1. orthorhombic CuPS (Pnma, no. 62): r²SCAN formation enthalpy -0.30 eV per atom